Computed values

[ωB97M-V/SMD//B3LYP-D4] Si–N bond cleavage by water, assisted by acetic acid, in the aqueous phase for the silicon nitride cluster Si(NH₂)₃–N(SiH₃)₂, 3 further explicit waters, etchant at 1 mol/L, associative path (remark: this method missed its lab check; no saddle was found, so a constrained structure stands in for it): Gibbs energy of the first transition state relative to the separated reactants (Si-O forms, 25 °C) = 22.9 kJ/mol
[ωB97M-V/C-PCM//B3LYP-D4] Si-Si bond cleavage in SiH(OSiH₃)(SiH₃)-SiH₃ (a cluster model of the native oxide on silicon) by NH₂O⁻ in aqueous solution, 3 further explicit waters, etchant at 1 mol/L, associative path (remark: this method missed its lab check): Gibbs energy of the first transition state relative to the separated reactants (Si-O forms and H transfer, 25 °C) = 13.1 kJ/mol, Gibbs energy of the first intermediate relative to the separated reactants (adduct, 25 °C) = -25.1 kJ/mol, Gibbs energy of the second transition state relative to the separated reactants (Si-Si breaks, 25 °C) = 20.9 kJ/mol, Gibbs energy of the second intermediate relative to the separated reactants (with the bond broken and a new group on the center, 25 °C) = -2.6 kJ/mol, Gibbs energy of the third transition state relative to the separated reactants (H transfer, 25 °C) = 23.1 kJ/mol, Gibbs energy of the product complex relative to the separated reactants (25 °C) = -122.3 kJ/mol